Computed values

We ran PBEsol+D3(BJ) on Al3B3N3SbP2 (P31m) (+1.5% biaxial strain in the (0001) plane) and found that its optical absorption threshold at 10 per micron is 2.393 eV, its optical reflectivity at a wavelength of 589 nm is 30.45 %, its optical constant n at 589 nm is 3.459, its absorption index k at 589 nm is 0.112, its optical constant n at 193 nm is 2.803 and its absorption index k at 193 nm is 1.982.

When Sn<sub>3</sub>C<sub>2</sub> (I-4m2) is calculated with SevenNet-0 (machine-learned potential), the volume is 19 Å³/atom.

We ran r²SCAN on CuGa2AsS2 (I-4m2) and found that its orientationally averaged effective hole mass (harmonic average) is 0.251 m_0.

We ran GGA-PBEsol on Ba4Zr3O10 (I4/mmm) and found that its volume is 15 Å³/atom.

When ordered Cd<sub>0.5</sub>Hg<sub>1.5</sub>PbSiP<sub>4</sub> (C2) is calculated with GGA-PBEsol, the volume is 24 Å³/atom.

When GaAl<sub>5</sub>P<sub>4</sub>Sb<sub>2</sub> (Cm) is calculated with HSE06@PBE, the calculated E<sub>g</sub>^dir is 1.311 eV.

When CdB<sub>2</sub>O<sub>4</sub> (I4/m) (-2.4% [001] uniaxial strain) is calculated with r²SCAN, the m<sub>e</sub>* is 0.59 m_0.

When Lu<sub>2</sub>ScAlO<sub>6</sub> (C2/m) is calculated with GGA-PBEsol, the formation energy per atom is -3.4 eV/atom.